Relaxed structures from a DFT study of Mg at the coincidence interface of Cu(111) with Al-terminated wurtzite AlN(0001)

They can include metastable forms and reference structures, such as a clean host or a free molecule. Learned potentials proposed many of the starting structures, and made any amorphous part.

A periodic cell (Al36Cu90MgN36), relaxed in r2SCAN with the first 31 atoms held:
163
Lattice="8.849 2.1896 0 -6.3207 6.5687 0 0 0 24.834" pbc="T T T"
Al -0.415 1.695 21.163
Al 2.532 2.424 21.188
Al 5.483 3.158 21.188
Al -2.521 3.887 21.188
Al 0.422 4.62 21.188
Al 3.372 5.347 21.188
Al -4.635 6.074 21.163
Al -1.684 6.802 21.188
Al 1.267 7.54 21.163
N 2.532 8.752 21.696
N -2.098 2.185 21.773
N 0.848 2.913 21.769
N 1.684 5.836 21.773
N 4.638 6.561 21.769
N -3.369 7.286 21.773
N -0.419 8.024 21.769
N 3.796 3.643 21.854
N -1.261 5.103 21.875
Cu 6.308 2.039 23.657
Cu -1.423 2.164 23.677
Cu 3.806 2.225 23.672
Cu 1.15 2.269 23.657
Cu 2.563 4.343 23.672
Cu 5.019 4.361 23.672
Cu 1.365 6.432 23.677
Cu 3.929 6.621 23.657
Cu -3.725 6.712 23.677
Cu 2.532 8.752 23.653
Cu -0.07 4.348 23.751
Cu -2.51 4.449 23.751
Cu -1.202 6.512 23.751
Cu -0.029 1.46 0.854
Cu 2.49 1.494 0.878
Cu 5.032 1.452 0.896
Cu -1.282 3.628 0.938
Cu 3.784 3.649 0.9
Cu 6.299 3.607 0.88
Cu 1.259 3.668 0.899
Cu 0.017 5.84 0.935
Cu 2.567 5.847 0.88
Cu 5.066 5.827 0.898
Cu -5.053 5.858 0.853
Cu -2.549 5.859 0.934
Cu 1.268 8.01 0.853
Cu 1.245 0.73 2.942
Cu 7.569 2.922 2.943
Cu 2.511 7.303 2.941
Cu -2.549 2.915 2.973
Cu -0.013 2.919 2.969
Cu 2.509 2.918 2.958
Cu 5.035 2.925 2.956
Cu -3.813 5.107 2.962
Cu -1.282 5.112 2.985
Cu 1.253 5.112 2.969
Cu 3.775 5.11 2.958
Cu -2.547 7.308 2.966
Cu -0.018 7.308 2.962
Cu -1.296 2.199 5.025
Cu 1.236 2.187 5.019
Cu 3.767 2.196 5.018
Cu 6.28 2.208 5.002
Cu 8.819 2.196 4.997
Cu -2.56 4.388 5.042
Cu -0.031 4.383 5.042
Cu 2.495 4.367 5.007
Cu 5.018 4.393 5.022
Cu -3.806 6.578 5.006
Cu -1.286 6.576 5.041
Cu 1.23 6.571 5.012
Cu 3.759 6.572 5.008
Cu 2.485 5.809 7.041
Cu -5.069 5.859 7.036
Cu 1.194 8.05 7.03
Cu -0.046 1.458 7.078
Cu 2.501 1.471 7.076
Cu 5.011 1.472 7.092
Cu 1.221 3.642 7.09
Cu -1.311 3.662 7.113
Cu 3.751 3.652 7.077
Cu 6.26 3.674 7.075
Cu -0.03 5.845 7.124
Cu -2.551 5.851 7.114
Cu 5.002 5.858 7.102
Cu 1.235 0.782 9.114
Cu 2.496 2.94 9.144
Cu 4.996 2.929 9.147
Cu 7.493 2.976 9.11
Mg 2.463 7.3 9.13
Cu -2.593 2.946 9.168
Cu -0.055 2.93 9.15
Cu -3.803 5.115 9.169
Cu -1.309 5.115 9.224
Cu 1.194 5.068 9.178
Cu 3.761 5.075 9.153
Cu -2.595 7.316 9.177
Cu -0.116 7.306 9.168
Cu -0.07 0.079 11.171
Cu -1.315 2.227 11.202
Cu 1.216 2.212 11.19
Cu 6.274 2.223 11.197
Cu -3.889 6.567 11.221
Cu 3.733 2.204 11.277
Cu -2.602 4.39 11.337
Cu -0.057 4.391 11.325
Cu 2.462 4.407 11.279
Cu 5.003 4.397 11.281
Cu -1.355 6.593 11.343
Cu 1.15 6.604 11.282
Cu 3.713 6.571 11.273
Al 0.85 2.906 13.599
Al 3.812 3.633 13.579
Al -4.178 4.369 13.62
Al 6.742 4.361 13.601
Al -1.244 5.093 13.605
Al 1.719 5.8 13.612
Al -6.296 6.543 13.644
Al -3.338 7.298 13.597
Al -0.398 7.995 13.598
N -0.413 1.685 14.25
N 2.542 2.424 14.249
N 5.494 3.134 14.248
N -2.502 3.876 14.265
N 0.439 4.602 14.26
N 3.404 5.334 14.26
N -4.602 6.074 14.26
N -1.664 6.794 14.261
N 1.286 7.51 14.257
Al -0.411 1.691 16.158
Al 2.544 2.42 16.152
Al 5.491 3.147 16.151
Al -2.513 3.879 16.163
Al 0.435 4.605 16.16
Al 3.389 5.336 16.16
Al -4.614 6.071 16.165
Al -1.669 6.799 16.16
Al 1.277 7.521 16.163
N 0.859 2.904 16.77
N 3.808 3.634 16.769
N -4.199 4.364 16.773
N 6.752 4.365 16.771
N -1.249 5.096 16.774
N 1.701 5.818 16.772
N -6.307 6.554 16.761
N -3.352 7.29 16.773
N -0.408 8.016 16.772
Al -2.099 2.181 18.671
Al 0.855 2.909 18.671
Al 3.802 3.638 18.664
Al -1.254 5.099 18.668
Al 1.693 5.825 18.672
Al -6.312 6.558 18.665
Al 4.645 6.556 18.673
Al -3.358 7.289 18.672
Al -0.414 8.02 18.672
N -0.413 1.697 19.261
N 2.543 2.426 19.287
N 5.482 3.157 19.287
N -2.516 3.887 19.288
N 0.425 4.612 19.288
N 3.38 5.335 19.286
N -4.622 6.071 19.261
N -1.674 6.797 19.289
N 1.27 7.529 19.261

A periodic cell (Al36Cu90MgN36), relaxed in r2SCAN with the first 31 atoms held:
163
Lattice="8.849 2.1896 0 -6.3207 6.5687 0 0 0 24.834" pbc="T T T"
Al -0.415 1.695 21.163
Al 2.532 2.424 21.188
Al 5.483 3.158 21.188
Al -2.521 3.887 21.188
Al 0.422 4.62 21.188
Al 3.372 5.347 21.188
Al -4.635 6.074 21.163
Al -1.684 6.802 21.188
Al 1.267 7.54 21.163
N 2.532 8.752 21.696
N -2.098 2.185 21.773
N 0.848 2.913 21.769
N 1.684 5.836 21.773
N 4.638 6.561 21.769
N -3.369 7.286 21.773
N -0.419 8.024 21.769
N 3.796 3.643 21.854
N -1.261 5.103 21.875
Cu 6.308 2.039 23.657
Cu -1.423 2.164 23.677
Cu 3.806 2.225 23.672
Cu 1.15 2.269 23.657
Cu 2.563 4.343 23.672
Cu 5.019 4.361 23.672
Cu 1.365 6.432 23.677
Cu 3.929 6.621 23.657
Cu -3.725 6.712 23.677
Cu 2.532 8.752 23.653
Cu -0.07 4.348 23.751
Cu -2.51 4.449 23.751
Cu -1.202 6.512 23.751
Cu -0.026 1.448 0.853
Cu 5.034 1.44 0.897
Cu 2.494 1.485 0.879
Cu -1.279 3.616 0.931
Cu 3.79 3.638 0.901
Cu 6.303 3.593 0.878
Cu 1.264 3.659 0.896
Cu -5.051 5.847 0.854
Cu -2.548 5.849 0.932
Cu 0.021 5.83 0.934
Cu 2.57 5.836 0.881
Cu 5.069 5.817 0.896
Cu 1.272 7.998 0.854
Cu 1.248 0.71 2.944
Cu 7.576 2.896 2.943
Cu 2.517 7.281 2.947
Cu -2.542 2.889 2.962
Cu -0.007 2.898 2.956
Cu 2.517 2.904 2.958
Cu 5.045 2.898 2.958
Cu -3.811 5.086 2.961
Cu -1.279 5.089 2.971
Cu 1.26 5.093 2.969
Cu 3.783 5.09 2.96
Cu -2.548 7.285 2.966
Cu -0.012 7.283 2.962
Cu -1.282 2.167 5.009
Cu 1.245 2.164 5.006
Cu 3.774 2.165 5.01
Cu 6.302 2.164 5.012
Cu -2.556 4.349 5.022
Cu -0.029 4.355 5.021
Cu 2.506 4.353 5.016
Cu 5.034 4.354 5.015
Cu -3.815 6.54 5.014
Cu -1.288 6.54 5.026
Cu 1.239 6.54 5.023
Cu 3.765 6.54 5.02
Cu 2.507 8.731 5.009
Cu -0.024 1.433 7.064
Cu 2.501 1.429 7.056
Cu 5.026 1.427 7.068
Cu -1.306 3.621 7.093
Cu 1.221 3.628 7.063
Cu 3.759 3.62 7.062
Cu 6.298 3.627 7.057
Cu -5.085 5.801 7.078
Cu -2.563 5.789 7.085
Cu -0.04 5.805 7.103
Cu 2.493 5.799 7.084
Cu 5.017 5.8 7.093
Cu 1.231 7.993 7.074
Cu 1.248 0.692 9.113
Cu -0.045 2.897 9.125
Cu 2.466 2.898 9.085
Cu 5.034 2.905 9.086
Cu 7.556 2.894 9.101
Cu -2.572 7.231 9.103
Cu 2.48 7.249 9.116
Cu -2.579 2.886 9.157
Cu -3.84 5.048 9.163
Cu 3.74 5.046 9.156
Cu -1.311 5.067 9.196
Cu 1.214 5.076 9.161
Cu -0.064 7.274 9.152
Cu 2.494 8.712 11.123
Cu 1.153 2.124 11.166
Mg 3.743 2.148 11.206
Cu -1.321 2.154 11.188
Cu 6.333 2.178 11.188
Cu 3.709 6.525 11.221
Cu 1.206 6.556 11.215
Cu -2.57 4.348 11.323
Cu -0.039 4.318 11.305
Cu 2.438 4.373 11.294
Cu 5.017 4.401 11.297
Cu -3.859 6.475 11.255
Cu -1.272 6.497 11.313
Al 0.86 2.921 13.567
Al 3.814 3.701 13.642
Al -4.193 4.386 13.597
Al 6.738 4.375 13.591
Al -1.246 5.098 13.598
Al 1.707 5.823 13.598
Al -6.309 6.563 13.617
Al -0.406 8.008 13.599
Al -3.359 7.266 13.653
N -0.41 1.705 14.235
N 2.558 2.432 14.227
N 1.277 7.53 14.249
N 5.492 3.15 14.258
N -2.516 3.889 14.255
N 0.439 4.612 14.252
N 3.386 5.38 14.284
N -4.631 6.073 14.276
N -1.665 6.796 14.269
Al -0.411 1.702 16.146
Al 2.544 2.429 16.146
Al 5.492 3.156 16.159
Al -2.519 3.889 16.157
Al 0.434 4.613 16.152
Al 3.381 5.358 16.174
Al -4.626 6.074 16.174
Al -1.668 6.804 16.166
Al 1.273 7.534 16.157
N -2.097 2.187 16.767
N 0.86 2.912 16.762
N 3.803 3.646 16.764
N -4.198 4.374 16.784
N -1.251 5.1 16.771
N 1.691 5.831 16.775
N -6.315 6.566 16.762
N -3.356 7.297 16.766
N -0.411 8.024 16.774
Al -2.099 2.188 18.669
Al 0.854 2.914 18.667
Al 3.8 3.644 18.663
Al -4.204 4.371 18.679
Al -1.255 5.102 18.666
Al 1.689 5.831 18.674
Al -6.315 6.565 18.666
Al -3.36 7.294 18.67
Al -0.415 8.025 18.673
N -0.414 1.703 19.261
N 2.542 2.43 19.285
N 5.48 3.163 19.284
N -2.516 3.891 19.29
N 0.423 4.615 19.288
N 3.377 5.34 19.286
N -4.625 6.077 19.261
N -1.676 6.801 19.287
N 1.268 7.534 19.263

A slab (Al36Cu90MgN36), relaxed in r2SCAN with the first 31 atoms held:
163
Lattice="8.849 2.1896 0 -6.3207 6.5687 0 0 0 35.53" pbc="T T F"
Al -0.415 1.694 14.159
Al 2.531 2.423 14.184
Al 5.483 3.157 14.184
Al -2.521 3.886 14.184
Al 0.422 4.619 14.184
Al 3.371 5.346 14.184
Al -4.636 6.073 14.159
Al -1.685 6.801 14.184
Al 1.267 7.539 14.159
N 2.531 8.751 14.692
N -2.099 2.185 14.769
N 0.847 2.913 14.765
N 3.795 3.642 14.85
N 1.684 5.836 14.769
N 4.637 6.56 14.765
N -3.369 7.286 14.769
N -0.42 8.023 14.765
N -1.261 5.102 14.871
Cu 2.531 8.751 16.649
Cu 6.308 2.038 16.653
Cu -1.423 2.163 16.673
Cu 3.805 2.225 16.668
Cu 1.149 2.268 16.653
Cu -0.071 4.347 16.747
Cu 2.562 4.343 16.668
Cu -2.511 4.448 16.747
Cu 5.018 4.36 16.668
Cu 1.365 6.431 16.673
Cu -1.203 6.511 16.747
Cu 3.928 6.621 16.653
Cu -3.726 6.712 16.673
Al 0.844 2.911 6.504
Al 3.795 3.642 6.502
Al -1.261 5.102 6.501
Al 4.638 6.563 6.504
Al -0.417 8.021 6.504
Al 2.531 8.751 6.513
Al 6.746 4.372 6.876
Al 1.688 5.833 6.876
Al -3.369 7.29 6.877
N -0.398 1.691 7.236
N 2.526 2.446 7.229
N 5.466 3.141 7.229
N -2.53 3.906 7.23
N 0.409 4.601 7.23
N 3.394 5.339 7.229
N -4.647 6.059 7.236
N -1.662 6.799 7.23
N 1.261 7.555 7.237
Al -0.396 1.69 9.165
Al 2.526 2.448 9.156
Al 5.464 3.139 9.156
Al -2.532 3.908 9.156
Al 0.408 4.598 9.156
Al 3.396 5.338 9.157
Al -4.649 6.058 9.165
Al -1.66 6.799 9.156
Al 1.26 7.557 9.166
N 6.742 4.373 9.715
N 1.689 5.829 9.716
N -3.366 7.293 9.715
N 0.849 2.914 9.766
N 3.795 3.642 9.761
N -1.261 5.102 9.762
N 4.638 6.558 9.766
N -0.422 8.023 9.766
N 2.531 8.751 9.763
Al 0.849 2.914 11.678
Al 3.795 3.642 11.669
Al 6.743 4.375 11.658
Al -1.261 5.102 11.669
Al 1.686 5.829 11.658
Al 4.638 6.558 11.678
Al -3.365 7.291 11.658
Al -0.422 8.023 11.678
Al 2.531 8.751 11.676
N -0.423 1.702 12.237
N -4.625 6.076 12.237
N 1.264 7.528 12.237
N 2.539 2.424 12.262
N 5.478 3.163 12.262
N -2.521 3.887 12.264
N 0.421 4.618 12.264
N 3.369 5.339 12.262
N -1.684 6.8 12.264
Cu 5.041 1.444 18.731
Cu -0.019 1.452 18.686
Cu 2.5 1.491 18.715
Cu 3.796 3.643 18.738
Cu 6.308 3.595 18.712
Cu 1.271 3.663 18.732
Cu 2.582 5.841 18.712
Cu 5.078 5.819 18.73
Cu -5.04 5.852 18.686
Cu 1.28 8.001 18.685
Cu -1.271 3.618 18.766
Cu 0.031 5.833 18.765
Cu -2.538 5.853 18.766
Cu 1.264 0.72 20.785
Cu -2.526 2.895 20.805
Cu 0.01 2.904 20.802
Cu 2.53 2.911 20.805
Cu 5.057 2.904 20.801
Cu 7.59 2.904 20.781
Cu -3.792 5.095 20.798
Cu -1.258 5.096 20.809
Cu 1.28 5.101 20.806
Cu 3.8 5.098 20.802
Cu -2.532 7.295 20.806
Cu 0.005 7.293 20.797
Cu 2.535 7.292 20.78
Cu -1.26 2.171 22.859
Cu 1.267 2.172 22.867
Cu 3.791 2.174 22.87
Cu 6.321 2.176 22.856
Cu -2.526 4.361 22.859
Cu 0.006 4.362 22.866
Cu 2.531 4.362 22.869
Cu 5.055 4.361 22.863
Cu -3.794 6.555 22.859
Cu -1.263 6.554 22.86
Cu 1.267 6.557 22.854
Cu 3.791 6.556 22.854
Cu 2.529 8.746 22.852
Cu 0.001 1.448 24.935
Cu 2.525 1.447 24.939
Cu 5.057 1.447 24.924
Cu -1.262 3.636 24.925
Cu 1.264 3.633 24.94
Cu 3.789 3.635 24.933
Cu 6.32 3.637 24.92
Cu -5.06 5.831 24.922
Cu -2.53 5.827 24.918
Cu 0.001 5.828 24.921
Cu 2.527 5.827 24.919
Cu 5.054 5.828 24.916
Cu 1.263 8.018 24.919
Cu 1.26 0.722 27.014
Cu -2.533 2.904 26.968
Cu 0.006 2.897 27.014
Cu 2.515 2.896 27.018
Cu 5.059 2.905 26.975
Cu 7.586 2.902 26.979
Cu -3.798 5.09 26.968
Cu -1.273 5.095 26.971
Cu 1.259 5.088 26.979
Cu 3.79 5.092 26.971
Cu -2.534 7.284 26.98
Cu -0.003 7.281 26.982
Cu 2.524 7.276 26.972
Cu -1.315 2.163 29.014
Cu 3.837 2.173 29.018
Cu 6.328 2.168 29.027
Cu -2.528 4.348 29.017
Cu -0.029 4.398 29.015
Cu 2.542 4.405 29.017
Cu 5.041 4.364 29.019
Cu -3.765 6.512 29.015
Cu 1.253 6.543 29.026
Cu -1.268 6.559 29.026
Cu 3.798 6.56 29.019
Cu 2.505 8.697 29.016
Mg 1.261 2.17 29.572

A slab (Al36Cu91MgN36), relaxed in r2SCAN with the first 31 atoms held:
164
Lattice="8.849 2.1896 0 -6.3207 6.5687 0 0 0 35.53" pbc="T T F"
Al -0.415 1.694 14.159
Al 2.531 2.423 14.184
Al 5.483 3.157 14.184
Al -2.521 3.886 14.184
Al 0.422 4.619 14.184
Al 3.371 5.346 14.184
Al -4.636 6.073 14.159
Al -1.685 6.801 14.184
Al 1.267 7.539 14.159
N 2.531 8.751 14.692
N -2.099 2.185 14.769
N 0.847 2.913 14.765
N 3.795 3.642 14.85
N 1.684 5.836 14.769
N 4.637 6.56 14.765
N -3.369 7.286 14.769
N -0.42 8.023 14.765
N -1.261 5.102 14.871
Cu 2.531 8.751 16.649
Cu 6.308 2.038 16.653
Cu -1.423 2.163 16.673
Cu 3.805 2.225 16.668
Cu 1.149 2.268 16.653
Cu -0.071 4.347 16.747
Cu 2.562 4.343 16.668
Cu -2.511 4.448 16.747
Cu 5.018 4.36 16.668
Cu 1.365 6.431 16.673
Cu -1.203 6.511 16.747
Cu 3.928 6.621 16.653
Cu -3.726 6.712 16.673
Mg -1.735 6.789 4.345
Al -1.26 5.16 6.525
Al -0.446 7.968 6.52
Al 0.87 2.914 6.569
Al 3.783 3.544 6.591
Al -4.157 4.458 6.604
Al -6.308 6.566 6.592
Al -3.338 7.285 6.567
Al 1.614 5.848 6.668
Al -2.09 2.179 7.026
N 3.387 5.345 7.031
N 5.477 3.131 7.221
N -2.512 3.906 7.235
N 0.403 4.594 7.24
N 1.264 7.561 7.238
N -0.383 1.696 7.255
N 2.514 2.406 7.27
N -4.641 6.1 7.261
N -1.685 6.807 7.323
Al 0.414 4.606 9.15
Al 3.377 5.344 9.094
Al -0.376 1.688 9.198
Al 2.524 2.414 9.163
Al 5.459 3.12 9.169
Al -2.524 3.925 9.176
Al -4.632 6.088 9.166
Al -1.685 6.806 9.178
Al 1.261 7.546 9.155
N 3.788 3.654 9.723
N 6.742 4.372 9.684
N 1.699 5.826 9.707
N 4.626 6.554 9.726
N 0.854 2.921 9.776
N -1.255 5.104 9.777
N -3.369 7.293 9.782
N -0.417 8.018 9.777
N 2.532 8.745 9.766
Al 0.852 2.918 11.683
Al 3.791 3.647 11.654
Al 6.742 4.374 11.655
Al -1.258 5.103 11.677
Al 1.69 5.827 11.652
Al 4.63 6.556 11.663
Al -3.366 7.29 11.683
Al -0.42 8.02 11.683
Al 2.531 8.746 11.678
N -0.424 1.701 12.231
N 5.474 3.165 12.25
N -4.628 6.068 12.242
N 1.265 7.525 12.239
N 2.541 2.431 12.267
N -2.527 3.885 12.251
N 0.424 4.62 12.266
N 3.37 5.339 12.256
N -1.68 6.799 12.275
Cu 5.041 1.445 18.731
Cu -0.019 1.453 18.685
Cu 2.5 1.491 18.713
Cu 3.796 3.643 18.737
Cu 6.308 3.595 18.712
Cu 1.271 3.664 18.731
Cu 2.581 5.841 18.713
Cu 5.078 5.819 18.73
Cu -5.041 5.852 18.685
Cu 1.28 8.001 18.685
Cu -1.272 3.619 18.765
Cu 0.03 5.834 18.766
Cu -2.539 5.854 18.766
Cu 1.263 0.72 20.782
Cu -2.528 2.897 20.805
Cu 0.008 2.905 20.799
Cu 2.53 2.913 20.802
Cu 5.057 2.906 20.802
Cu 7.589 2.904 20.781
Cu -3.794 5.096 20.799
Cu -1.26 5.098 20.81
Cu 1.279 5.102 20.805
Cu 3.799 5.098 20.802
Cu -2.533 7.296 20.806
Cu 0.004 7.294 20.798
Cu 2.535 7.292 20.781
Cu 2.528 8.745 22.849
Cu -1.263 2.174 22.857
Cu 1.266 2.174 22.858
Cu 3.792 2.177 22.867
Cu 6.321 2.178 22.858
Cu -2.529 4.364 22.863
Cu 0.003 4.365 22.863
Cu 2.531 4.365 22.867
Cu 5.055 4.364 22.867
Cu -3.795 6.555 22.857
Cu -1.265 6.556 22.863
Cu 1.266 6.558 22.857
Cu 3.79 6.556 22.858
Cu -0.003 1.448 24.921
Cu 2.526 1.448 24.926
Cu 5.055 1.45 24.926
Cu -1.266 3.638 24.924
Cu 1.262 3.637 24.926
Cu 3.79 3.639 24.932
Cu 6.319 3.639 24.926
Cu -5.061 5.829 24.921
Cu -2.532 5.828 24.924
Cu -0.002 5.829 24.923
Cu 2.525 5.829 24.926
Cu 5.053 5.829 24.927
Cu 1.262 8.019 24.921
Cu 1.259 0.714 26.982
Cu -2.533 2.904 26.982
Cu -0.005 2.903 26.981
Cu 2.523 2.903 26.984
Cu 5.053 2.904 26.984
Cu 7.581 2.903 26.981
Cu -3.799 5.094 26.982
Cu -1.27 5.094 26.98
Cu 1.258 5.093 26.982
Cu 3.787 5.093 26.984
Cu -2.533 7.283 26.982
Cu -0.004 7.283 26.981
Cu 2.523 7.283 26.981
Cu -1.268 2.173 29.023
Cu 1.26 2.172 29.025
Cu 3.789 2.173 29.025
Cu 6.318 2.173 29.024
Cu -2.533 4.363 29.022
Cu -0.005 4.362 29.022
Cu 2.523 4.362 29.025
Cu 5.053 4.363 29.024
Cu -3.797 6.552 29.024
Cu -1.268 6.552 29.023
Cu 1.26 6.552 29.023
Cu 3.788 6.553 29.025
Cu 2.524 8.742 29.024

A slab (Al36Cu91MgN36, net moment 0.1 μB), relaxed in r2SCAN with the first 31 atoms held:
164
Lattice="8.849 2.1896 0 -6.3207 6.5687 0 0 0 35.53" pbc="T T F"
Al -0.415 1.694 14.159
Al 2.531 2.423 14.184
Al 5.483 3.157 14.184
Al -2.521 3.886 14.184
Al 0.422 4.619 14.184
Al 3.371 5.346 14.184
Al -4.636 6.073 14.159
Al -1.685 6.801 14.184
Al 1.267 7.539 14.159
N 2.531 8.751 14.692
N -2.099 2.185 14.769
N 0.847 2.913 14.765
N 3.795 3.642 14.85
N 1.684 5.836 14.769
N 4.637 6.56 14.765
N -3.369 7.286 14.769
N -0.42 8.023 14.765
N -1.261 5.102 14.871
Cu 2.531 8.751 16.649
Cu 6.308 2.038 16.653
Cu -1.423 2.163 16.673
Cu 3.805 2.225 16.668
Cu 1.149 2.268 16.653
Cu -0.071 4.347 16.747
Cu 2.562 4.343 16.668
Cu -2.511 4.448 16.747
Cu 5.018 4.36 16.668
Cu 1.365 6.431 16.673
Cu -1.203 6.511 16.747
Cu 3.928 6.621 16.653
Cu -3.726 6.712 16.673
Mg 1.298 7.482 4.334
Al 0.85 2.934 6.547
Al -1.174 5.142 6.543
Al -0.368 8.013 6.514
Al 2.489 8.708 6.534
Al 3.767 3.634 6.562
Al 1.678 5.844 6.598
Al 4.538 6.578 6.573
Al 6.752 4.346 6.826
Al 2.95 0.732 7.008
N -2.539 3.921 7.077
N -0.389 1.685 7.216
N 5.455 3.138 7.217
N 3.367 5.32 7.248
N -1.659 6.812 7.223
N 2.514 2.447 7.274
N 0.44 4.601 7.27
N -4.659 6.079 7.25
N 1.262 7.526 7.32
Al 5.463 3.138 9.148
Al -2.533 3.911 9.107
Al -0.394 1.688 9.153
Al 2.519 2.46 9.196
Al 0.434 4.611 9.16
Al 3.366 5.336 9.152
Al -4.664 6.058 9.187
Al -1.642 6.803 9.165
Al 1.266 7.53 9.183
N -2.109 2.195 9.679
N -1.264 5.095 9.736
N 4.642 6.55 9.736
N -3.362 7.29 9.698
N 0.839 2.913 9.777
N 3.8 3.646 9.768
N 1.692 5.823 9.775
N -0.42 8.028 9.774
N 2.525 8.755 9.774
Al -2.107 2.19 11.645
Al 0.843 2.914 11.684
Al 3.798 3.645 11.672
Al -1.262 5.098 11.659
Al 1.687 5.827 11.68
Al 4.64 6.553 11.667
Al -3.363 7.289 11.659
Al -0.42 8.025 11.683
Al 2.527 8.752 11.682
N -0.429 1.703 12.236
N -4.624 6.072 12.228
N 1.263 7.53 12.246
N 2.539 2.423 12.256
N 5.482 3.167 12.258
N -2.522 3.887 12.255
N 0.414 4.617 12.269
N 3.375 5.34 12.268
N -1.683 6.797 12.257
Cu 5.04 1.444 18.731
Cu -0.02 1.451 18.685
Cu 2.499 1.49 18.713
Cu 3.795 3.642 18.737
Cu 6.307 3.594 18.712
Cu 1.27 3.663 18.731
Cu 2.58 5.84 18.713
Cu 5.077 5.817 18.73
Cu -5.042 5.851 18.685
Cu 1.279 8 18.685
Cu -1.273 3.618 18.765
Cu 0.028 5.833 18.766
Cu -2.54 5.852 18.766
Cu 1.261 0.717 20.782
Cu -2.53 2.894 20.805
Cu 0.006 2.902 20.799
Cu 2.528 2.91 20.802
Cu 5.055 2.903 20.802
Cu 7.587 2.901 20.781
Cu -3.796 5.093 20.799
Cu -1.263 5.095 20.81
Cu 1.277 5.099 20.805
Cu 3.797 5.096 20.802
Cu -2.536 7.293 20.806
Cu 0.001 7.291 20.798
Cu 2.532 7.289 20.781
Cu 2.525 8.741 22.849
Cu -1.266 2.17 22.857
Cu 1.263 2.17 22.858
Cu 3.789 2.173 22.867
Cu 6.318 2.174 22.858
Cu -2.533 4.36 22.863
Cu -0.001 4.361 22.863
Cu 2.527 4.361 22.867
Cu 5.052 4.36 22.867
Cu -3.798 6.551 22.857
Cu -1.268 6.552 22.863
Cu 1.262 6.553 22.857
Cu 3.787 6.552 22.858
Cu -0.007 1.443 24.921
Cu 2.521 1.443 24.926
Cu 5.051 1.445 24.926
Cu -1.271 3.633 24.924
Cu 1.258 3.632 24.926
Cu 3.786 3.634 24.932
Cu 6.315 3.634 24.926
Cu -5.065 5.824 24.921
Cu -2.536 5.823 24.924
Cu -0.006 5.824 24.923
Cu 2.521 5.824 24.926
Cu 5.049 5.824 24.927
Cu 1.258 8.014 24.921
Cu 1.254 0.708 26.982
Cu -2.538 2.898 26.982
Cu -0.01 2.897 26.981
Cu 2.518 2.897 26.984
Cu 5.048 2.897 26.984
Cu 7.576 2.897 26.981
Cu -3.804 5.088 26.981
Cu -1.275 5.088 26.98
Cu 1.254 5.087 26.982
Cu 3.782 5.087 26.984
Cu -2.538 7.277 26.982
Cu -0.009 7.277 26.981
Cu 2.518 7.277 26.981
Cu -1.273 2.167 29.023
Cu 1.254 2.166 29.025
Cu 3.783 2.166 29.025
Cu 6.312 2.167 29.024
Cu -2.538 4.357 29.022
Cu -0.01 4.356 29.022
Cu 2.518 4.356 29.025
Cu 5.047 4.357 29.024
Cu -3.802 6.546 29.024
Cu -1.273 6.546 29.023
Cu 1.254 6.546 29.023
Cu 3.782 6.546 29.025
Cu 2.519 8.735 29.024
